DFT results

RPBE ΔSCF on r²SCAN+rVV10 geometries run on clean W(110) surface, surface W atom (bonded to 10 W, and to W of the adsorbate; level with the adsorbate-free surface's top heavy atom) beside the adsorbed product of the step WF5* → WF4* + F* (earlier: WF6 dissociates at its bond to F), θ = 0.88 nm⁻² (remark: its lab check passed, but had no case like this; the product may have lower forms) finished: core-level W 4f7/2 binding energy (from the Fermi level, calibrated to one measured line) = 31.05 eV, core-level W 4f7/2 binding-energy shift (relative to the substrate's own line) = -0.34 eV